Relaxed structures from a DFT study of an In vacancy near the interface of Al2O3 on cation-terminated In0.5Ga0.5As(001)

They can include metastable forms and reference structures, such as a clean host or a free molecule. Learned potentials proposed many of the starting structures, and made any amorphous part.

A periodic cell (Al58As48Ga28H2In27O98, charge +1), relaxed in r2SCAN:
261
Lattice="11.849 0 0 0 11.7451 0 0.4268 0.5867 31.418" pbc="T T T"
In 6.487 5.609 0.012
In 0.487 0.181 0.056
Ga 9.107 3.171 0.094
O 7.815 10.615 0.194
In 11.417 6.547 0.304
In 5.995 0.067 0.44
Ga 2.514 3.284 0.451
Ga 8.911 9.237 0.839
Ga 2.869 9.178 0.869
As 4.327 4.75 1.531
As 7.548 1.847 1.591
As 10.246 4.668 1.719
As 7.437 7.486 1.728
As 1.505 7.5 1.876
As 10.56 10.762 1.862
As 1.334 1.744 2.07
As 4.313 10.675 2.061
Ga 8.669 11.792 2.832
In 5.866 3.294 3.099
Ga 3.03 6.054 3.209
Ga 8.818 6.079 3.16
In 5.901 8.953 3.273
Ga 2.872 0.418 3.429
In 11.886 9.125 3.39
In 11.374 3.061 3.667
As 1.62 4.543 4.61
As 7.542 4.624 4.643
As 7.595 10.49 4.616
As 4.448 1.777 4.715
As 10.306 7.494 4.654
As 4.304 7.555 4.747
As 1.664 10.55 4.931
Ga 9.31 3.264 5.771
As 0.12 0.332 6.092
In 6.099 0.304 6.137
Ga 3.024 3.198 6.123
In 0.19 6.131 6.127
Ga 9.067 9.068 6.061
In 6.024 6.124 6.159
Ga 3.101 9.058 6.301
As 7.867 1.794 7.393
As 10.4 4.659 7.545
As 10.539 10.576 7.52
As 1.674 1.591 7.585
As 4.435 4.611 7.614
As 7.672 7.641 7.577
As 4.533 10.545 7.631
As 1.745 7.563 7.671
Ga 9.089 0.314 8.973
In 6.176 3.162 8.963
In 11.946 3.165 9.046
Ga 9.039 6.133 9.017
Ga 3.13 0.205 9.095
Ga 3.123 6.087 9.099
In 0.161 9.053 9.107
In 6.088 9.057 9.119
As 4.515 1.738 10.464
As 1.715 4.643 10.51
As 7.68 4.682 10.496
As 10.392 7.57 10.528
As 7.738 10.562 10.475
As 10.397 1.706 10.556
As 4.483 7.554 10.554
As 1.729 10.54 10.56
Ga 3.119 3.204 11.943
In 6.13 0.29 11.961
Ga 9.038 3.227 11.984
In 11.997 6.115 12.045
Ga 3.073 9.019 11.97
Ga 9.028 9.045 11.984
In 11.991 0.253 12.072
In 6.109 6.12 12.052
As 4.474 10.505 13.318
As 1.734 1.818 13.448
As 7.674 1.807 13.457
As 4.467 4.638 13.457
As 10.409 4.635 13.519
As 1.713 7.626 13.521
As 7.71 7.591 13.532
As 10.368 10.474 13.475
Ga 3.141 12.009 14.722
Ga 9.033 0.284 14.863
Ga 3.103 6.109 14.912
In 6.043 9.132 14.879
In 6.017 3.184 14.999
Ga 9.068 6.072 15.041
In 11.988 3.212 15.083
In 11.859 8.985 15.055
As 1.662 10.706 16.182
As 4.536 1.471 16.325
As 7.5 10.774 16.286
As 4.538 7.563 16.36
As 10.41 1.576 16.466
As 7.691 4.55 16.505
As 1.812 4.715 16.471
As 10.419 7.442 16.668
Ga 2.939 9.057 17.402
Ga 8.792 9.123 17.485
Ga 3.101 2.913 17.62
In 6.457 6.446 17.786
In 0.466 0.485 18.005
Ga 8.918 2.812 17.986
O 1.553 8.02 18.138
In 6.113 0.402 18.284
In 0.54 6.195 18.301
O 7.412 8.174 18.375
O 1.647 2.135 18.573
O 7.882 1.505 18.916
O 4.363 3.347 18.932
H 9.694 3.695 18.997
O 2.85 10.033 19.077
O 8.781 10.18 19.105
O 3.387 6.038 19.503
O 4.362 0.718 19.594
Al 1.386 9.001 19.579
Al 7.258 9.309 19.747
O 5.765 10.272 19.656
O 0.757 4.635 19.754
Al 4.602 4.856 19.777
O 6.093 5.851 19.779
O 11.537 9.355 19.831
O 11.689 11.784 19.934
Al 1.186 2.966 20.063
Al 10.223 10.658 20.118
Al 4.073 10.803 20.14
O 11.825 6.974 20.461
Al 4.411 2.264 20.572
Al 8.052 1.493 20.743
O 11.504 2.517 20.822
O 6.312 2.221 20.89
O 2.298 8.338 20.944
Al 3.131 6.83 20.992
O 9.614 0.505 21.108
O 2.635 2.946 21.082
Al 0.496 5.527 21.241
O 7.232 8.228 21.186
Al 11.041 8.355 21.331
O 4.789 4.043 21.366
Al 6.234 6.732 21.352
O 9.624 9.555 21.402
O 8.606 3.114 21.494
Al 11.464 0.856 21.62
O 3.227 10.637 21.793
Al 10.334 3.299 21.943
Al 6.746 3.708 21.901
O 7.384 11.947 21.922
O 2.159 5.676 21.987
O 4.586 6.947 21.98
O 4.341 1.219 22.171
O 10.998 4.924 22.228
O 1.283 0.94 22.386
Al 3.105 4.093 22.434
O 6.965 5.458 22.352
O 9.93 7.407 22.469
Al 8.529 8.571 22.493
O 0.37 9.063 22.523
Al 2.188 9.266 22.465
Al 6.022 1.108 22.609
Al 9.017 11.511 22.807
Al 2.908 12.126 22.816
O 10.899 11.457 23.022
O 11.042 2.341 23.26
O 6.56 2.716 23.354
Al 10.316 6.04 23.483
O 1.639 3.761 23.61
O 2.911 8.114 23.632
O 4.192 4.767 23.695
O 8.586 9.981 23.669
Al 1.066 2.074 23.792
Al 3.836 6.575 23.796
O 7.628 7.708 23.831
Al 11.835 10.238 23.816
O 8.869 1.178 23.962
Al 7.309 6.004 24.039
O 1.821 10.347 24.067
O 8.983 5.193 24.24
O 6.196 0.484 24.383
O 2.827 1.302 24.361
O 11.779 6.372 24.449
Al 7.362 1.798 24.603
Al 1.214 5.119 24.732
O 5.301 6.822 24.744
Al 10.34 1.697 24.909
Al 2.428 8.994 25.095
Al 8.197 8.961 25.1
O 12.118 1.463 25.242
Al 5.061 4.685 25.25
O 11.046 9.576 25.244
O 6.826 4.807 25.252
O 2.661 5.953 25.258
O 6.376 9.567 25.401
O 9.488 7.589 25.564
Al 8.559 4.162 25.715
Al 11.423 7.785 25.706
O 10.259 3.375 25.793
Al 3.709 1.49 25.887
Al 5.418 8.177 25.895
Al 6.096 11.25 25.859
O 4.641 3.056 25.983
O 7.849 2.538 26.076
O 1.267 8.331 26.216
O 3.75 8.777 26.223
O 9.77 0.517 26.299
O 1.06 4.321 26.321
O 4.592 11.834 26.555
O 8.609 9.72 26.71
Al 10.306 10.52 26.707
Al 0.76 1.066 26.852
O 4.549 5.383 26.923
Al 2.639 5.127 27.031
O 2.413 1.518 27.137
Al 11.44 3.684 27.097
O 11.152 6.597 27.066
Al 9.386 6.678 27.067
O 6.581 7.499 27.1
O 12.111 11.194 27.084
O 6.959 12.07 27.222
O 8.739 5.064 27.262
Al 8.472 1.292 27.378
Al 2.613 8.12 27.602
Al 4.873 3.687 27.751
O 11.572 2.09 27.886
O 1.934 6.475 27.992
Al 5.605 6.358 28.137
Al 7.644 8.865 28.054
O 3.122 3.839 28.246
O 10.83 9.472 28.242
O 4.17 7.59 28.425
Al 5.414 12.132 28.35
O 4.927 2.121 28.502
O 8.826 2.686 28.545
O 6.282 4.637 28.492
Al 12.124 6.231 28.455
O 8.87 7.486 28.485
O 6.073 9.73 28.478
Al 12.217 10.44 28.643
Al 8.026 4.236 28.719
O 11.758 4.52 28.695
O 1.966 9.547 28.706
Al 3.091 1.985 28.773
O 9.225 12.074 28.86
Al 10.555 1.437 29.232
O 3.714 11.928 29.163
Al 10.002 8.483 29.483
Al 5.192 8.586 29.453
O 8.45 9.525 29.562
O 11.449 7.192 29.707
O 11.749 11.8 29.745
O 6.177 7.128 29.764
Al 3.024 10.499 29.776
Al 8.065 11.182 29.827
O 6.502 12.04 29.842
O 1.723 2.162 29.941
Al 0.632 3.566 30.027
O 8.316 4.76 30.445
O 10.89 2.699 30.58
O 4.174 9.406 30.613
H 3.973 3.013 31.044
O 1.446 4.675 31.11
O 10.435 8.777 31.223
O 2.124 10.816 31.261

A periodic cell (Al58As48Ga28H2In27O98, net moment 1 μB), relaxed in r2SCAN:
261
Lattice="11.849 0 0 0 11.7451 0 0.4268 0.5867 31.418" pbc="T T T"
In 6.592 5.653 0.018
In 0.501 0.09 0.113
Ga 9.158 3.145 0.111
Ga 2.727 3.301 0.212
O 8.102 10.655 0.189
In 11.499 6.68 0.337
In 6.263 0.041 0.524
Ga 2.968 9.17 0.875
Ga 9.152 9.315 0.963
As 4.45 4.714 1.475
As 7.773 1.807 1.719
As 10.307 4.733 1.68
As 7.614 7.504 1.736
As 1.712 1.694 1.824
As 1.585 7.556 1.94
As 4.46 10.658 2.019
As 10.8 10.702 2.139
In 0.091 3.227 3.133
In 5.973 3.264 3.07
Ga 3.16 6.073 3.11
Ga 9.134 0.326 3.278
Ga 8.955 6.132 3.262
In 6.027 8.96 3.256
Ga 2.953 0.322 3.417
In 0.616 9.314 3.833
As 1.685 4.697 4.608
As 10.401 7.684 4.619
As 7.628 10.568 4.619
As 4.443 1.815 4.678
As 7.556 4.66 4.673
As 4.336 7.577 4.665
As 10.354 1.854 4.839
Ga 2.641 9.011 5.815
As 11.88 0.275 6
In 5.947 0.224 6.107
Ga 2.978 3.215 6.072
In 5.958 6.144 6.142
In 11.866 6.127 6.106
Ga 8.998 9.108 6.058
Ga 8.857 3.249 6.236
As 4.153 10.483 7.367
As 1.464 1.713 7.498
As 10.348 10.72 7.523
As 7.497 1.729 7.623
As 4.319 4.669 7.599
As 10.242 4.724 7.624
As 1.604 7.59 7.589
As 7.559 7.698 7.565
Ga 2.921 0.217 8.936
In 5.822 9.123 8.943
In 11.879 9.124 9.002
Ga 8.907 0.329 9.074
In 5.92 3.228 9.085
In 11.805 3.221 9.074
Ga 2.978 6.15 9.051
Ga 8.889 6.218 9.054
As 7.503 10.544 10.446
As 4.275 1.72 10.452
As 1.59 4.7 10.505
As 7.546 4.727 10.52
As 4.354 7.601 10.515
As 10.277 7.66 10.506
As 1.594 10.57 10.512
As 10.268 1.742 10.582
In 5.963 0.325 11.934
Ga 2.953 3.224 11.938
Ga 2.95 9.061 11.931
Ga 8.914 3.269 11.995
In 5.976 6.179 12.04
In 11.87 6.18 12.019
Ga 8.864 9.079 11.957
In 11.876 0.268 12.054
As 4.344 10.53 13.318
As 7.544 1.826 13.438
As 4.345 4.662 13.433
As 1.599 1.835 13.46
As 10.305 4.68 13.514
As 7.596 7.618 13.536
As 1.608 7.662 13.508
As 10.231 10.502 13.452
Ga 3.029 0.294 14.727
Ga 8.927 0.321 14.852
Ga 3.001 6.136 14.898
In 5.941 9.173 14.866
In 5.907 3.218 14.978
Ga 8.967 6.1 15.042
In 11.747 9.016 15.027
In 11.886 3.254 15.081
As 1.562 10.716 16.183
As 4.467 1.478 16.317
As 4.462 7.581 16.344
As 7.427 10.781 16.293
As 10.326 1.605 16.46
As 7.593 4.563 16.499
As 1.74 4.726 16.477
As 10.349 7.454 16.663
Ga 2.872 9.075 17.384
Ga 8.737 9.132 17.484
Ga 3.06 2.925 17.623
In 6.381 6.472 17.784
In 0.397 0.515 17.997
Ga 8.848 2.84 17.984
O 1.515 8.02 18.147
In 6.081 0.408 18.279
In 0.487 6.205 18.313
O 7.361 8.183 18.383
O 1.612 2.139 18.576
O 7.853 1.506 18.924
O 4.339 3.342 18.934
H 9.618 3.736 18.99
O 2.827 10.036 19.072
O 8.76 10.174 19.113
O 3.389 6.035 19.507
O 4.347 0.714 19.597
Al 1.376 9.002 19.589
O 5.743 10.264 19.677
O 0.746 4.633 19.765
Al 4.596 4.846 19.782
O 6.088 5.841 19.784
Al 7.235 9.308 19.765
O 11.53 9.354 19.848
O 11.671 11.784 19.932
Al 1.173 2.965 20.073
Al 10.21 10.65 20.123
Al 4.056 10.796 20.139
O 11.809 6.966 20.466
Al 4.401 2.256 20.579
Al 8.041 1.484 20.749
O 11.493 2.511 20.83
O 6.305 2.218 20.902
O 2.295 8.327 20.945
Al 3.129 6.819 20.999
O 9.605 0.497 21.116
O 2.626 2.936 21.087
O 7.228 8.217 21.2
Al 0.488 5.522 21.252
Al 11.038 8.351 21.342
O 4.778 4.035 21.372
Al 6.232 6.718 21.358
O 9.616 9.545 21.406
O 8.603 3.104 21.507
Al 11.462 0.849 21.628
O 3.221 10.622 21.793
Al 6.749 3.699 21.916
O 7.379 11.937 21.927
Al 10.331 3.293 21.961
O 2.155 5.664 21.99
O 4.585 6.93 21.985
O 4.34 1.202 22.175
O 10.996 4.919 22.246
O 1.287 0.928 22.389
Al 3.105 4.086 22.438
O 6.961 5.449 22.366
O 9.941 7.402 22.483
Al 8.533 8.561 22.504
O 0.374 9.051 22.53
Al 2.192 9.248 22.472
Al 6.02 1.095 22.623
Al 9.018 11.502 22.814
Al 2.91 12.105 22.824
O 10.905 11.442 23.022
O 11.055 2.328 23.267
O 6.556 2.705 23.367
Al 10.318 6.04 23.509
O 1.652 3.748 23.618
O 2.924 8.098 23.636
O 4.204 4.748 23.705
O 8.602 9.972 23.679
Al 1.083 2.06 23.8
Al 3.859 6.561 23.819
O 7.661 7.696 23.847
Al 11.844 10.226 23.825
O 8.88 1.177 23.956
Al 7.289 6.003 24.062
O 1.833 10.331 24.07
O 8.983 5.186 24.252
O 6.216 0.467 24.389
O 2.842 1.276 24.368
O 11.796 6.357 24.462
Al 7.374 1.788 24.611
Al 1.234 5.108 24.745
O 5.349 6.825 24.723
Al 10.357 1.683 24.915
Al 8.231 8.945 25.113
Al 2.449 8.98 25.102
O 12.139 1.442 25.246
Al 5.081 4.606 25.248
O 6.837 4.777 25.259
O 2.682 5.945 25.264
O 11.07 9.561 25.256
O 6.413 9.549 25.403
O 9.526 7.565 25.578
Al 8.581 4.148 25.723
Al 11.451 7.769 25.729
O 10.287 3.363 25.8
Al 3.744 1.43 25.895
Al 5.452 8.163 25.898
Al 6.13 11.227 25.868
O 4.681 2.993 25.978
O 7.88 2.521 26.079
O 1.295 8.313 26.225
O 3.778 8.748 26.218
O 9.795 0.497 26.278
O 1.093 4.295 26.324
O 4.62 11.776 26.55
O 8.642 9.701 26.719
Al 10.334 10.509 26.725
Al 0.794 1.043 26.855
O 4.585 5.337 26.904
Al 2.673 5.094 27.043
O 2.452 1.465 27.144
Al 11.472 3.665 27.107
O 11.19 6.574 27.09
Al 9.423 6.656 27.086
O 6.621 7.474 27.091
O 12.135 11.176 27.101
O 7.001 12.046 27.225
O 8.767 5.044 27.273
Al 8.512 1.272 27.381
Al 2.647 8.086 27.603
Al 4.919 3.635 27.751
O 11.605 2.066 27.885
O 1.963 6.444 28.002
Al 5.649 6.321 28.127
Al 7.673 8.849 28.061
O 3.168 3.789 28.225
O 10.864 9.444 28.242
O 4.213 7.545 28.408
O 6.081 9.72 28.446
Al 5.502 12.06 28.404
O 4.989 2.061 28.487
O 6.317 4.604 28.488
Al 12.154 6.205 28.494
O 8.907 7.47 28.498
O 8.842 2.654 28.555
Al 8.062 4.21 28.738
O 11.8 4.488 28.704
O 2.003 9.515 28.703
Al 0.404 10.408 28.656
Al 3.151 1.922 28.779
O 9.314 12.039 28.819
Al 10.626 1.403 29.249
O 3.79 11.875 29.173
Al 5.232 8.556 29.433
Al 10.035 8.476 29.501
O 8.47 9.497 29.564
O 6.237 7.113 29.742
O 11.468 7.17 29.739
Al 3.072 10.457 29.779
O 11.789 11.76 29.769
O 1.774 2.103 29.924
Al 8.207 11.165 29.858
O 6.628 11.991 29.894
Al 0.702 3.517 30.025
O 8.379 4.743 30.45
O 10.948 2.672 30.585
O 4.217 9.352 30.599
H 4.18 3.171 30.696
O 1.562 4.645 31.049
O 10.554 8.873 31.204
O 2.185 10.77 31.26

A periodic cell (Al58As48Ga28H2In27O98, charge -3), relaxed in r2SCAN:
261
Lattice="11.849 0 0 0 11.7451 0 0.4268 0.5867 31.418" pbc="T T T"
Ga 9.082 3.169 0.124
In 6.523 5.68 0.069
In 0.493 0.093 0.188
O 7.921 10.628 0.164
Ga 2.683 3.297 0.315
In 11.412 6.66 0.334
In 6.154 0.079 0.512
Ga 2.945 9.172 0.912
Ga 9.01 9.315 0.924
As 4.393 4.753 1.531
As 7.672 1.84 1.681
As 10.286 4.713 1.683
As 7.557 7.505 1.78
As 1.696 1.687 1.909
As 1.549 7.507 1.884
As 10.577 10.794 1.971
As 4.436 10.65 2.051
In 5.934 3.279 3.115
Ga 3.09 6.075 3.226
Ga 9.108 0.479 3.33
In 11.818 3.136 3.265
Ga 8.925 6.106 3.275
In 6.031 9.001 3.342
Ga 2.953 0.277 3.522
In 0.207 9.229 3.479
As 7.694 10.569 4.644
As 4.461 1.808 4.732
As 1.699 4.607 4.659
As 7.548 4.653 4.697
As 4.352 7.593 4.733
As 10.332 7.625 4.693
As 10.473 1.664 4.944
As 1.554 10.761 5.075
In 6.063 0.265 6.134
Ga 8.996 3.19 6.101
In 0.118 6.142 6.123
Ga 3.006 9.15 6.143
Ga 2.977 3.132 6.242
In 6 6.15 6.178
Ga 9.08 9.187 6.216
As 1.497 1.51 7.387
As 10.546 10.811 7.376
As 7.629 1.751 7.636
As 4.385 4.674 7.628
As 10.347 4.673 7.607
As 1.68 7.638 7.634
As 7.633 7.655 7.599
As 4.441 10.562 7.628
In 0.158 3.11 8.948
In 11.845 9.195 8.943
Ga 9.064 0.203 8.968
Ga 2.988 0.355 8.959
Ga 9.005 6.172 9.033
In 6.01 3.213 9.067
Ga 3.032 6.151 9.061
In 6.023 9.095 9.081
As 4.393 1.747 10.526
As 10.351 1.737 10.513
As 1.647 4.679 10.506
As 7.632 4.71 10.525
As 4.42 7.591 10.548
As 10.364 7.64 10.52
As 1.669 10.564 10.481
As 7.647 10.559 10.534
Ga 3.033 3.242 11.938
Ga 9.011 3.231 11.947
Ga 2.994 9.071 11.908
In 6.054 0.318 11.953
In 11.941 0.267 11.982
In 6.05 6.157 12.026
In 11.941 6.159 11.998
Ga 8.969 9.056 11.974
As 4.399 10.524 13.322
As 1.659 1.823 13.447
As 7.636 1.823 13.455
As 4.413 4.669 13.461
As 10.364 4.666 13.511
As 1.668 7.651 13.513
As 10.32 10.507 13.464
As 7.661 7.599 13.554
Ga 3.074 0.282 14.709
Ga 8.994 0.306 14.848
In 5.987 9.151 14.848
Ga 3.054 6.137 14.894
In 5.975 3.203 14.959
In 11.938 3.229 15.046
Ga 9.019 6.076 15.026
In 11.809 9.004 15.01
As 1.608 10.712 16.189
As 4.495 1.491 16.313
As 7.464 10.772 16.285
As 4.498 7.582 16.361
As 10.367 1.606 16.473
As 7.641 4.55 16.511
As 1.772 4.72 16.465
As 10.382 7.456 16.66
Ga 2.899 9.07 17.388
Ga 8.76 9.126 17.477
Ga 3.075 2.931 17.609
In 6.415 6.458 17.769
In 0.424 0.511 17.983
Ga 8.879 2.844 17.977
In 6.092 0.417 18.235
O 1.544 8.006 18.159
In 0.482 6.199 18.262
O 7.391 8.169 18.389
O 1.634 2.138 18.587
O 7.858 1.515 18.92
O 4.342 3.345 18.944
H 9.644 3.708 19.019
O 2.827 10.038 19.087
O 8.764 10.176 19.118
O 3.392 6.036 19.514
O 4.36 0.714 19.605
Al 1.378 8.998 19.582
Al 7.236 9.308 19.748
O 5.737 10.245 19.683
O 0.739 4.644 19.76
Al 4.603 4.854 19.779
O 6.093 5.846 19.788
O 11.532 9.359 19.844
O 11.68 11.785 19.935
Al 1.174 2.977 20.064
Al 10.214 10.656 20.111
Al 4.062 10.799 20.135
O 11.811 6.983 20.48
Al 4.399 2.264 20.566
Al 8.039 1.496 20.733
O 11.499 2.52 20.838
O 6.302 2.229 20.898
Al 3.123 6.828 20.995
O 2.292 8.337 20.952
O 9.605 0.51 21.105
O 2.622 2.948 21.089
Al 0.481 5.533 21.242
O 7.229 8.224 21.195
Al 11.039 8.362 21.341
O 4.777 4.046 21.374
Al 6.226 6.729 21.352
O 9.623 9.562 21.41
O 8.598 3.114 21.506
Al 11.465 0.847 21.605
O 3.22 10.64 21.801
Al 6.739 3.71 21.91
O 7.377 11.947 21.913
Al 10.327 3.299 21.959
O 2.148 5.676 21.99
O 4.579 6.947 21.983
O 4.333 1.224 22.176
O 10.983 4.93 22.237
O 1.278 0.943 22.39
Al 3.097 4.096 22.436
O 6.954 5.46 22.363
O 9.928 7.413 22.478
Al 8.526 8.572 22.493
O 0.37 9.065 22.532
Al 2.187 9.268 22.47
Al 6.016 1.106 22.605
Al 9.02 11.508 22.793
Al 2.904 12.129 22.822
O 10.905 11.453 23.005
O 11.039 2.359 23.284
O 6.553 2.711 23.356
Al 10.301 6.047 23.5
O 1.636 3.76 23.613
O 2.913 8.119 23.634
O 4.189 4.766 23.702
O 8.585 9.983 23.663
Al 1.058 2.075 23.799
Al 3.835 6.575 23.812
O 7.644 7.707 23.834
Al 11.836 10.242 23.821
O 8.883 1.17 23.943
Al 7.278 6.015 24.058
O 1.821 10.348 24.072
O 8.967 5.197 24.251
O 6.211 0.468 24.369
O 2.825 1.3 24.366
O 11.774 6.371 24.453
Al 7.376 1.782 24.586
Al 1.206 5.118 24.738
O 5.322 6.846 24.715
Al 10.333 1.706 24.932
Al 2.427 8.992 25.102
Al 8.205 8.961 25.098
O 12.117 1.45 25.244
O 2.649 5.965 25.243
O 11.046 9.576 25.24
Al 5.058 4.639 25.252
O 6.812 4.8 25.253
O 6.382 9.564 25.382
O 9.504 7.584 25.567
Al 8.556 4.164 25.735
Al 11.425 7.783 25.726
O 10.269 3.388 25.817
Al 3.718 1.464 25.9
Al 5.426 8.181 25.896
Al 6.113 11.245 25.863
O 7.873 2.532 26.034
O 4.651 3.027 25.97
O 1.267 8.331 26.218
O 3.752 8.761 26.217
O 9.769 0.518 26.292
O 1.065 4.309 26.317
O 4.598 11.803 26.528
O 8.613 9.727 26.687
Al 10.31 10.527 26.711
Al 0.77 1.054 26.855
O 4.542 5.374 26.891
Al 2.64 5.117 27.036
O 2.422 1.496 27.136
Al 11.455 3.674 27.128
O 11.162 6.578 27.076
Al 9.396 6.678 27.08
O 6.591 7.488 27.077
O 12.129 11.179 27.076
O 6.979 12.069 27.211
O 8.712 5.085 27.266
Al 8.479 1.319 27.404
Al 2.626 8.106 27.614
Al 4.871 3.672 27.754
O 11.564 2.061 27.878
O 1.931 6.467 27.985
Al 7.64 8.878 28.041
Al 5.61 6.36 28.14
O 3.127 3.82 28.212
O 10.84 9.463 28.208
O 4.184 7.569 28.416
O 6.041 9.729 28.407
Al 5.455 12.099 28.388
O 4.935 2.09 28.462
O 8.658 2.714 28.517
O 6.245 4.654 28.492
Al 12.125 6.221 28.492
O 8.874 7.508 28.475
Al 0.401 10.397 28.63
O 11.785 4.501 28.709
O 1.998 9.526 28.698
Al 3.103 1.955 28.792
Al 7.984 4.275 28.753
O 9.296 12.117 28.861
O 3.74 11.898 29.151
Al 10.706 1.343 29.299
Al 5.212 8.587 29.44
Al 9.998 8.511 29.484
O 8.45 9.566 29.495
O 6.219 7.151 29.742
O 11.446 7.218 29.703
Al 3.048 10.482 29.802
Al 8.134 11.219 29.839
O 11.832 11.726 29.756
O 1.712 2.114 29.904
O 6.552 12.03 29.853
Al 0.662 3.535 30.069
O 8.333 4.806 30.442
O 10.906 2.677 30.562
O 4.205 9.386 30.599
H 4.094 3.191 30.718
O 1.538 4.651 31.07
O 10.456 8.865 31.186
O 2.17 10.777 31.279
